Simulation summary

Within PBEsol on r2SCAN+rVV10 geometries, a shorted capacitor of tetragonal (P4mm) BaTiO3 (001) on SrO-ended SrRuO3(001) and under SrO-ended SrMoO3(001) (17 cation planes thick, ending in TiO2, cubic perovskite SrRuO3 and cubic perovskite SrMoO3 strained to fit the film, abrupt single-domain model, polarized away from the top interface, reached by spontaneous reversal from the opposite polarity) (remark: not checked against measurements; sensitive to the k-mesh; sensitive to spin; a band edge is near the Fermi level in r2SCAN+rVV10, so carriers may spill into the film) is found to have an out-of-plane electric field E<sub>film</sub> (negative if opposed to the polarization P) of -0.7 MV/cm.
Within optB88-vdW//rev-vdW-DF2, CH<sub>3</sub> adsorbed on O-precovered Rh(111) with 11.9 O atoms per nm² (surface cell area 1.01 nm²) (remark: the same calculation in rev-vdW-DF2 missed its lab check on clean surfaces) is found to have an E<sub>ad</sub> (negative = bound) of -1.88 eV and a ΔE<sub>ads</sub> relative to the clean surface (positive = weaker adsorption) of 0.11 eV.
Within LAK ΔSCF on r2SCAN geometries, an O atom (bonded to 2 W at 2.14 to 2.15 Å and 2 Hf at 2.26 to 2.40 Å; 3.1 Å from the defect's centre; 1.5 Å into the amorphous HfO2 from the electrode's outer plane) at N on O's site (1.3 Å outside the electrode's outer plane) in a stack of amorphous HfO2 between W(110) electrodes with 6.2 more O per nm² (remark: atoms' shifts narrowly missed their lab check; one small model of the interface; the stack has a lower, rebuilt form; the oxide's binding energies are probably too high) is found to have a Fermi-level-referenced O 1s binding energy (calibrated with one measured line) of 530.82 eV.
Within r2SCAN, Ni at the Σ19 symmetric tilt GB in fcc Cu with boundary plane (331) and tilt axis [1-10] (solute coverage of 0.9 nm⁻²) (remark: this method missed its lab check; the solute's site lies off the boundary plane) is found to have a segregation energy at the most favorable segregation site, referenced to the lowest-energy bulk Cu site (negative means segregation is favorable) of -0.04 eV.
A Zn atom (bonded to 4 O; 3.27 Å from the defect) at interstitial H (charge +1; as a hydroxyl; nearest metals Zn at 2.2 Å, Zn at 2.3 Å, Zn at 2.5 Å, Zn at 2.7 Å and Zn at 2.7 Å) in non-crystalline In-Zn oxide of metal composition In:Zn = 1:3 was studied in r2SCAN (remark: such values missed their lab check; a learned potential made the glass), where its C_Q(⁶⁷Zn) equals 27.0 MHz and its asymmetry η<sub>Q</sub> of the quadrupole coupling tensor equals 0.64.
The band of the O-H stretch of OH bonded to Hf (the 3rd highest in wavenumber of 3 such; one mode per cell) at the reacting site before the step Hf-O-H* + InMe3 → Hf-O-InMe2* + CH4 (earlier: HfCl4 binds at O-H and loses Cl as HCl, then H2O replaces the grafted group's Cl with OH, releasing HCl (three times)) on (101) surface of α-cristobalite SiO<sub>2</sub> with 4.9 Q³ silanols/nm² (cell area 1.6 nm²) was studied in PBEsol (remark: not checked against measurements), where its infrared intensity I<sub>⊥</sub> (per cell, field perpendicular to the surface plane) equals 23 km/mol.
A neutral S atom on Si's site in Si(110)-Cl surface (1.25 nm² surface cell) was studied in r2SCAN+rVV10 (remark: includes a rearrangement of the surface; includes the strain of a crowded layer), where its mean S-host bond distance (S in the 6th atomic layer) equals 2.46 angstrom.
the second intermediate in Mo–O bond cleavage of MoO<sub>2</sub>(OH)-OMoO<sub>2</sub>OH (MoO<sub>3</sub> cluster model) by H<sub>2</sub>SO<sub>4</sub> in water (3 further explicit waters, etchant at 1 mol/L, its parts already together, a path on which the metal first binds the new group; at this point: with the bond whole and a new group other than water on the metal) was studied in ωB97M-V/SMD//B3LYP-D4, where its Wiberg bond index (WBI) for the Mo-O bond to the departing group equals 0.21, its partial charge on the central Mo from IAO population analysis equals 1.88 e and its IAO atomic charge on the departing O atom equals -0.81 e.